Within MACE-MPA-0+D3(BJ) (machine-learned potential), NaCd2InSe3S [Cm] is found to have a mean atomic volume of 28.4 Å3/atom.

Within PBEsol, NbRh2 [Cmcm] is found to have a density of states within about 0.2 eV of the Fermi energy of 0.948 states/eV per atom, a G_VRH of 93.84 GPa, a VRH-averaged elastic modulus E of 251.1 GPa, a Poisson's ratio (Hill) of 0.338, a vL (polycrystal) of 5.836 km s⁻¹ and a polycrystalline transverse sound velocity of 2.889 km s⁻¹.

CsRb2KS2 [P-4m2, #115] ([100] axis strained uniaxially by +2.4%) was studied in HSE06, where its theoretical lowest direct bandgap equals 2.901 eV.

Within HSE06, B2 MnRh (ε_biax = +0.8% in the (110) plane) is found to have a theoretical band gap of 0.00 eV.

Within PBEsol, LaSe2 [C2/m, #12] is found to have a unit-cell parameter a of 8.221 Å, a unit-cell edge length b of 5.361 Å, a c of 7.849 Å, a D_calc of 5.775 g/cc, a mean nearest-neighbour distance of 2.808 Å and an average distance from La to its 8 nearest neighbors of 3.077 Å.

Cs2Cd2OSe2 [C2/m, #12] was studied in PBEsol, where its directionally averaged hole effective mass (harmonic mean) equals 0.608 m_e, its G_VRH equals 13.70 GPa, its VRH-averaged elastic modulus E equals 34.74 GPa, its Poisson's ratio (Hill) equals 0.268, its vL (polycrystal) equals 2.796 km s⁻¹ and its polycrystalline transverse sound velocity equals 1.574 km s⁻¹.

HfZrN2O [I4mm] (+1.5% uniaxial strain along [110]) was studied in PBEsol, where its mean atomic volume equals 17.5 Å3/atom.

NbRu5Al4 [P4/mmm, #123] was studied in PET-OMat-S (machine-learned potential), where its mean atomic volume equals 14.1 Å3/atom.

Ti4InSiN2 [P-6m2, #187] was studied in r²SCAN, where its D_calc equals 5.656 g/cc, its mean nearest-neighbour distance equals 2.267 Å, its unit-cell parameter a equals 3.031 Å, its c equals 13.38 Å and its average distance from the In site to its 12 nearest neighbors equals 3.002 Å.

MoCu3 [Fm-3m, #225] was studied in EAM (force field), where its min. optical phonon freq. at Γ (imag. as negative) equals 174.8 cm-1.

La2YO3 [P-3m1, #164] (ε_biax = +2.4% in the (0001) plane) was studied in MACE-MPA-0 (machine-learned potential) (remark: without LO-TO splitting), where its highest Γ-point phonon frequency equals 318 cm-1.

K3Cu3As2 [R-3m, #166] was studied in HSE06, where its formation energy per atom equals -0.42 eV per atom.